{"formula": "YZrAs2", "sg": "R-3m", "xc": "DFT (PBEsol)", "volume [Å³/atom]": 21.5}